DFT results

Zr3NbC2N2 (P-6m2) by r2SCAN+D3(BJ)-ATM -> calculated band-gap energy 0.00 eV